compound; symmetry; system; functional; remark; result
the gas-phase dissociation SiH2Et⁺ → SiH2 + C2H5⁺; -; -; ωB97M-V//ωB97X-D3(BJ); not checked against measurements; ΔE of dissociation at 0 K 3.54 eV
low-density amorphous structure of InGaZnO4 at 5.53 grams per cubic centimetre; -; 24 In atoms, defect-free, melt-quenched sample 8; HSE06 on r2SCAN geometries; "such values missed their lab check, which had only other elements; a learned potential made the glass"; "site-averaged absolute value of C_Q for ¹¹⁵In (all In sites) 221 MHz; average magnitude of C_Q(¹¹⁵In) for the 13 In atoms bonded to 5 O 243 MHz; average magnitude of C_Q(¹¹⁵In) for the 10 In atoms bonded to 6 O 198 MHz"
normally bonded O atom near the interface of amorphous Al2O3 on bixbyite In2O3(001); -; 1.9 Å into the amorphous Al2O3 from interface 2, total charge +1, reaction: O-H → H on another O, sought towards the channel's middle; HISS + transition-state theory with a kT/h prefactor; "one path at one site in one model; not checked against measurements"; "decadic logarithm of the forward rate constant in 1/s, corrected for zero-point energy, at 125 °C 9.2; decadic logarithm of the forward rate constant in 1/s, corrected for zero-point energy, at 400 °C 10.9; log10(k_rev/s⁻¹) with zero-point energy correction at 125 °C 3.3; log10(k_rev/s⁻¹) with zero-point energy correction at 400 °C 7.5"
O-deficient, Sm-doped monoclinic HfO2 (P21/c), 6.25% of cation sites holding Sm and 1.56% of O sites empty for charge neutrality; -; zero pressure, one Hf30Sm2O63 SQS; DFT (LDA); not checked against measurements; mean optical dielectric constant 4.91
one Ta adatom on free-standing monolayer 1H-MoS2 with a 21.8° pentagon-heptagon tilt boundary containing S-S bonds; -; -; rev-vdW-DF2 on r2SCAN+rVV10 geometries; the same calculation in r2SCAN+rVV10 missed its lab check; "−ΔE_ads at the most stable site, relative to the free atom 9.74 eV; ΔE at the most stable site, relative to an adatom on the defect-free sheet -6.57 eV"
gas-phase dissociation BMe3(PH3) → BMe2(PH3) + CH3; -; -; B2GP-PLYP-D3(BJ)//ωB97X-D3(BJ); not checked against measurements; BDE(0 K) 3.48 eV
ferroelectric LiTaO3; R3c; Ru on Li's site; hybrid DFT (HSE06); -; full width at half maximum of the emission band at 300 K for electron capture at charge +3 0.68 eV
gaseous MnS⁺; -; quintet, cation of: manganese monosulfide; ωB97X-D3(BJ); -; "zero-point energy 0.027 eV; vibrational constant ω_e 438 cm-1"
Ga2O3 (amorphous); -; "Ga atom (neighbours O at 1.84, 1.92, 1.97 and 2.02 Å; H at 1.71 Å; nearest metal Ga at 2.87 Å; 1.7 Å from the defect) at an O vacancy holding one H (charge +1; as H on metal; the missing O was bonded to 3 Ga; nearest metals Ga at 1.7 Å, Ga at 1.9 Å, Ga at 2.5 Å, Ga at 3.1 Å and Ga at 3.5 Å)"; HSE06 ΔSCF on r2SCAN geometries; "not checked against measurements; a learned potential made the glass; without the cell's charged background, about 0.2 eV higher per unit of positive charge"; Ga 2p core-level binding energy shift relative to the Ga average in the defect-free film 0.57 eV
SiC (4H polytype, (0001) surface, one H bound to each top Si); -; reaction Si-H* + RuCp2 → Si-Ru(C5H5)* + CpH (RuCp2 = bis(cyclopentadienyl)ruthenium), 0.98 nm² surface unit cell; r2SCAN+rVV10; "not checked against measurements; on the hexagonally stacked one of this polytype's two terraces; the gaseous product is hardly bound there"; reaction energy to the adsorbed products, relative to the separated reactants 2.24 eV
uncovered (111) face of rhodium; -; "surface Rh atom (bonded to 9 Rh, and to N of the adsorbate; 0.2 Å above the adsorbate-free surface's top heavy atom; one of 2 alike) beside intact adsorbed Sn(NMe2)4, coverage = 1.01/nm2"; r2SCAN on r2SCAN+rVV10 geometries; "partly dissociated, with a bond stretched by over 18%; at best metastable, as a reacted form is lower"; "Bader charge on Rh in the ground state 0.15 e; Q_Bader of Rh (final state, incl. core-hole charge) 0.02 e"
gaseous BMe2(NSi2H6); -; name: (disilylamino)dimethylborane; CCSD(T)//ωB97X-D3(BJ); -; vertical IP 10.15 eV